Computed values

an antiparallel bilayer of Bi2Se3 sliding from AbCaB CbAcB to AbCaB AcBaC stacking (anion positions in capital letters, lowest atomic plane first) was studied in r2SCAN+rVV10 (remark: not checked against measurements), where its energy of a shear domain wall (Frenkel-Kontorova model) equals 0.854 eV/nm, its energy of a tensile domain wall (Frenkel-Kontorova model) equals 1.417 eV/nm and its width of a tensile domain wall (Frenkel-Kontorova model) equals 6.07 nm.
Within optB86b-vdW, WSSe bilayer on the AbA BcB-to-AbA CaC sliding path, upper layer S-W-Se and lower layer Se-W-S (bottom to top) (layers pressed together at 1 GPa, registry given from bottom to top, anions as capital letters) (remark: not checked against measurements; sensitive to the choice of valence shells) is found to have an energy of a shear domain wall (Frenkel-Kontorova model) of 1.152 eV/nm, an energy of a tensile domain wall (Frenkel-Kontorova model) of 1.813 eV/nm and a width of a tensile domain wall (Frenkel-Kontorova model) of 5.53 nm.